Simulation summary

Compound  Symmetry  System  Method  Remark  Result
Ni4CoSi10  I4/m  -  PBEsol  -  electronic density of states near the Fermi level (within about 0.4 eV) 0.233 states/eV per atom
Pt5SSe4Te5  P3m1  neutral Se vacancy (site 2 of 4), 45-atom cell  rVV10  -  electronic density of states near the Fermi level (within about 0.4 eV) 0.402 states/eV per atom
GaBa2Si3  Fmmm  -  LDA  -  electronic density of states near the Fermi level (within about 0.4 eV) 0.496 states/eV per atom
A15 Nb3Al  Pm-3n  Cd substituting for Al, 6.25% Cd  HSE06  -  electronic density of states near the Fermi level (within about 0.4 eV) 0.896 states/eV per atom
Ni4Nb5P4  P-1  P-site Sb, 1 in 8  r2SCAN-L  -  electronic density of states near the Fermi level (within about 0.4 eV) 0.511 states/eV per atom
In2Sr8P  P-1  neutral vacancy on the Sr sublattice (7-fold site), 33-atom cell  r2SCAN+rVV10+SOC  -  electronic density of states near the Fermi level (within about 0.4 eV) 0.819 states/eV per atom
InAgZr2  P4/mmm  neutral vacancy on the Zr sublattice, 32-atom cell  mBEEF  -  electronic density of states near the Fermi level (within about 0.4 eV) 0.789 states/eV per atom
CuNi3Y2  P63/mmc  neutral vacancy on the Ni sublattice, 36-atom cell  PBEsol  -  electronic density of states near the Fermi level (within about 0.4 eV) 0.633 states/eV per atom
TiTa2AlC2  P63/mmc  Si substituting for Al, 1 in 8  PBEsol  -  electronic density of states near the Fermi level (within about 0.4 eV) 0.281 states/eV per atom
PtPd8As2  C2/m  -  LDA  -  electronic density of states near the Fermi level (within about 0.4 eV) 0.705 states/eV per atom
Mg5Sr  P6/mmm  neutral Mg on the Sr site, 72-atom cell  HSE06  -  electronic density of states near the Fermi level (within about 0.4 eV) 0.487 states/eV per atom
HfNb2IrO8  Cmmm  -  HISS  -  electronic density of states near the Fermi level (within about 0.4 eV) 0.131 states/eV per atom
IrTiP  Pnma  -  r2SCAN  -  electronic density of states near the Fermi level (within about 0.4 eV) 0.339 states/eV per atom
RuOsZr8  P-1  -  HSE06  -  electronic density of states near the Fermi level (within about 0.4 eV) 0.839 states/eV per atom; mixing energy relative to Zr4Ru and Zr4Os in the I4/m structure -0.645 meV atom⁻¹
Ir4ZrMg3  P4/mmm  -  MS-B86bl  -  electronic density of states near the Fermi level (within about 0.4 eV) 0.428 states/eV per atom
Pt5Co  Amm2  -  PBEsol  -  electronic density of states near the Fermi level (within about 0.4 eV) 1.384 states/eV per atom; spin polarization P close to the Fermi level -32.62 %; maximum atom-resolved spin moment 2.135 μ_B
NiCuO2  P63/mmc  Ni-site Co, 1 in 8  r2SCAN  -  electronic density of states near the Fermi level (within about 0.4 eV) 0.390 states/eV per atom; spin polarization P close to the Fermi level 92.28 %; total spin magnetic moment of the cell 7.003 μ_B; maximum atom-resolved spin moment 1.141 μ_B
Pd2Pt5Sc  I4/mmm  neutral Pt on the Pd site, 32-atom cell  PBEsol  doubtful: it relaxed to a cell whose proportions differ from the given one's by over 8%  electronic density of states near the Fermi level (within about 0.4 eV) 0.889 states/eV per atom
AuMn2S4  Fd-3m  Au-site Cu, 1 in 4  r2SCAN  -  electronic density of states near the Fermi level (within about 0.4 eV) 0.516 states/eV per atom; spin polarization P close to the Fermi level 19.86 %; total spin magnetic moment of the cell 25.99 μ_B; maximum atom-resolved spin moment 3.290 μ_B
LaLu3Te2SeS  Pm  -  LDA  -  electronic density of states near the Fermi level (within about 0.4 eV) 0.423 states/eV per atom
Al9CuMoW  P312  Al-site Sn (site 4 of 4), 1 in 27  HSE06  -  electronic density of states near the Fermi level (within about 0.4 eV) 0.379 states/eV per atom
Ir2Y7Te2  Imm2  -  r2SCAN  -  electronic density of states near the Fermi level (within about 0.4 eV) 0.741 states/eV per atom
Al2CuY  C2/m  neutral vacancy on the Al sublattice, 36-atom cell  HSE06  -  electronic density of states near the Fermi level (within about 0.4 eV) 0.418 states/eV per atom
D03 GaFe3  Fm-3m  Ga-site Zn, 1 in 8  r2SCAN  -  electronic density of states near the Fermi level (within about 0.4 eV) 0.732 states/eV per atom; spin polarization P close to the Fermi level -55.00 %; total spin magnetic moment of the cell 61.81 μ_B; maximum atom-resolved spin moment 2.783 μ_B
AlGa2Ca4  R-3m  neutral vacancy on the Ca sublattice (7-fold site), 28-atom cell  r2SCAN  -  electronic density of states near the Fermi level (within about 0.4 eV) 0.647 states/eV per atom
Ga6N5As  Cm  neutral vacancy on the N sublattice (site 3 of 5), 24-atom cell  PBEsol  -  electronic density of states near the Fermi level (within about 0.4 eV) 0.149 states/eV per atom
Ag3Au8Sr  Cm  -  AM05  -  electronic density of states near the Fermi level (within about 0.4 eV) 0.242 states/eV per atom
Mo5B3  Fmmm  B-site Ga (10-fold site), 1 in 12  SG4  -  electronic density of states near the Fermi level (within about 0.4 eV) 0.525 states/eV per atom
CoFe2Sr3O9  P-3m1  Sr-site Ta (site 1 of 2), 1 in 9  mBEEF  -  electronic density of states near the Fermi level (within about 0.4 eV) 0.207 states/eV per atom; spin polarization P close to the Fermi level 1.95 %; total spin magnetic moment of the cell 24 μ_B; maximum atom-resolved spin moment 3.255 μ_B
AlGa4Ag3Ca2  P-4m2  neutral vacancy on the Ag sublattice (5-fold site), 30-atom cell  r2SCAN  -  electronic density of states near the Fermi level (within about 0.4 eV) 0.428 states/eV per atom
Sc3SeS2  C2/m  -  r2SCAN  -  electronic density of states near the Fermi level (within about 0.4 eV) 0.548 states/eV per atom
BiRu2AlO6  R3  Ge substituting for Al, 1 in 4  AM05  -  electronic density of states near the Fermi level (within about 0.4 eV) 0.573 states/eV per atom; spin polarization P close to the Fermi level -34.60 %; total spin magnetic moment of the cell 6.879 μ_B; maximum atom-resolved spin moment 0.894 μ_B